First-principles data

Within r2SCAN+rVV10, a C atom (in C3H9Si; bonded to 3 H and Si; one of 3 alike) of reacted SiMe3F (split into C3H9Si (on O) and F (on Hf)) on hydroxylated (-111) surface of monoclinic HfO2 with 2.3 terminal and 2.3 bridging OH groups per nm² (θ = 0.76 nm⁻²) (remark: other products may be lower) is found to have a C–H bond length of 1.09 Å, a C–Si bond length of 1.86 Å and a z − z(top heavy atom of the adsorbate-free surface) of 2.4 Å.